{"compound": "V5Pd", "space_group": "Cmmm", "system": "at 4.5 GPa", "method": "MACE-MPA-0 (machine-learned potential)", "volume per atom [Å^3/atom]": 13}
{"compound": "titanite-type CaGe2O5", "space_group": "C2/c", "method": "DFT (r2SCAN)", "lowest ω_opt(Γ) (< 0 if imaginary) [cm^-1]": 82.07, "orientationally averaged electronic relative permittivity εr,∞": 3.536, "orientationally averaged refractive index in the long-wavelength limit": 1.880}
{"compound": "CaAu2In", "space_group": "I4/mmm", "method": "HISS", "N(E) within ~0.4 eV of EF [states/eV per atom]": 0.302}
{"compound": "ZrMo2B2", "space_group": "I4/mmm", "system": "at the lattice parameters of ZrV2B2", "method": "LDA (VWN)", "calculated energy gap [eV]": 0.0}
{"compound": "La2PdZnAs2O2", "space_group": "P-4m2", "system": "+2.4% (110) biaxial strain, out-of-plane dimension fixed", "method": "hybrid DFT (HSE06)", "N(E) within ~0.2 eV of EF [states/eV per atom]": 0.358, "strain energy [meV/atom]": 11.24, "⟨σ∥⟩ (tension positive) [GPa]": 3.760}
{"compound": "SrAlGa4", "space_group": "P6/mmm", "method": "AM05", "remark": "doubtful", "N(E) within ~0.2 eV of EF [states/eV per atom]": 0.351}
{"compound": "In6N2AsPSb2", "space_group": "Cm", "method": "PET-OMAD-S (machine-learned potential)", "bulk modulus K [GPa]": 59}
{"compound": "Zn2InAl3O8", "space_group": "R-3m", "method": "hybrid DFT (HSE06)", "calculated smallest direct gap [eV]": 4.756}
{"compound": "CaAgCuSi2", "space_group": "F222", "method": "PET-OMat-S (machine-learned potential)", "volume per atom [Å^3/atom]": 18}
{"compound": "ZnGeN2", "space_group": "R-3m", "method": "DFT (PBEsol)", "formation energy per atom [eV per atom]": 0.1}
{"compound": "HfZr3C2N2", "space_group": "Pmmm", "method": "PET-MAD-S 1.6 (machine-learned potential)", "lowest ω_opt(Γ) (< 0 if imaginary) [cm^-1]": 128.7}
{"compound": "Pb5S4Se", "space_group": "C2/m", "method": "DFT (PBEsol)", "calculated smallest direct gap [eV]": 0.191}
{"compound": "RuIrGa2", "space_group": "P4/mmm", "method": "PET-OMAD-S (machine-learned potential)", "volume per atom [Å^3/atom]": 13}
{"compound": "BaYCuSe3", "space_group": "Cmcm", "system": "-1% biaxial strain parallel to (001)", "method": "DD-r2SCANH+SOC", "calculated smallest direct gap [eV]": 2.300}
{"compound": "In3GaTeS3", "space_group": "Pm", "method": "DFT (r2SCAN)", "lowest ω_opt(Γ) (< 0 if imaginary) [cm^-1]": 42.33, "orientationally averaged electronic relative permittivity εr,∞": 9.229, "orientationally averaged refractive index in the long-wavelength limit": 3.038}
{"compound": "BaSrSn2S4", "space_group": "P2/m", "method": "PET-OMat-S (machine-learned potential)", "remark": "without LO-TO splitting", "ω_max(Γ) [cm^-1]": 233}